Simulation summary

monoclinic AlNaO₆Pt₂ (space group C2) by r2SCAN+rVV10 → volume 12.7 Å³ per atom
orthorhombic CuF₄K (space group Pbcm) by r2SCAN+rVV10 → density 3.75 g/cm³, energy above competing phases -21 meV/atom, cohesive energy 3.67 eV/atom
monoclinic B₂F₂O₃Sr (space group P2₁) by G₀W₀@r2SCAN, before the exciton → calculated band gap by G0W0, before the exciton 10.86 eV
LiMgN (space group Pnma) by hybrid DFT (HSE06) → formation energy -0.67 eV per atom